Computed values

With PBE, we obtain for MnCoOS (Cm) a net magnetic moment of 0.00 μB per atom.
With PBEsol, we obtain for Fe3C (Pnma) (-2.4% biaxial strain in the (001) plane, other dimensions held) a net magnetic moment of 1.08 μB per atom. Experimentally, unstrained Fe3C (cementite, Pnma) has a saturation moment per atom of 1.2 μB (291 K, average per Fe atom at 18 C).
With LDA, we obtain for an atomically thin sheet of Cr3S4 a net magnetic moment of 1.31 μB per atom.
Calculations on cubic perovskite CaRuO3 with RPBE yield a net magnetic moment of 0.40 μB per atom.
With PBE, we obtain for Cr2ZrTiN4 (Pmm2) a net magnetic moment of 0.54 μB per atom.
With PW91+U, we obtain for CdFeO2 (P4/mmm) (at 3 GPa) a net magnetic moment of 0.99 μB per atom.
Calculations on EuPd2Ge2 (P4/nmm) (+1.5% biaxial strain in the (110) plane) with PBE yield a net magnetic moment of 1.38 μB per atom.
Calculations on cubic SrVO3 (Pm-3m) (spins alternating (110) planes) with PBE (remark: doubtful) yield a net magnetic moment of 0.00 μB per atom.